Calculated properties

Si, scandium at an interstitial site, charge 0, spin 3/2, about Td symmetry, nucleus: Si with 4 Si at 2.35 Å, 9.73 Å from the atom with the most spin, mean of 12 alike / HSE06 (remark: the ground state is unsure; sensitive to the k-mesh; the isotropic part lacks core polarization) / ²⁹Si isotropic hyperfine coupling constant -3.38 MHz / anisotropic ²⁹Si hyperfine constant b (A∥ = a + 2b) -0.05 MHz